Computed values

With HSE06 ΔSCF on r²SCAN geometries, we obtain for Sc on In's site in zinc-blende InP (F-43m) (charge 0, atom: P with 1 Sc at 2.55 Å and 3 In at 2.56 Å, 2.5 Å from the defect) (remark: such values missed their lab check, which had only other elements; one k-point can split like atoms by about 0.3 eV) a P 2p binding energy shift with respect to the pristine bulk of -0.26 eV.
With PBEsol ΔSCF on r²SCAN geometries, we obtain for Mg on Ga's site next to interstitial H in zinc-blende GaP (F-43m) (charge 0, atom: P with 1 H at 1.41 Å and 3 Ga at 2.37 to 2.38 Å, 1.4 Å from the defect) (remark: such values missed their lab check, which had only other elements; one k-point can split like atoms by about 0.3 eV) a P 2p binding energy shift with respect to the pristine bulk of 0.69 eV.
Calculations on the P-H pair (P_Si–Hᵢ) in hafnon (HfSiO₄) (charge 0, atom: P with 1 H at 1.39 Å and 4 O at 1.61 to 1.67 Å, part of the defect) with HSE06 ΔSCF on r²SCAN geometries (remark: such values missed their lab check, which had only other elements) yield a P 2p core-level binding energy shift relative to substitutional P on the Si site in charge state +1 of -1.47 eV.